atomic H adsorbed on Ru(0001) precovered with 5.9 Cl per nm², 1.02 nm² cell / RPBE//rev-vdW-DF2 (remark: the same calculation in rev-vdW-DF2 missed its lab check on clean surfaces) / formation energy w.r.t. H$_2$ gas: -0.26 eV / change in adsorbate binding energy from the clean surface (positive = weakened, negative = strengthened): 0.21 eV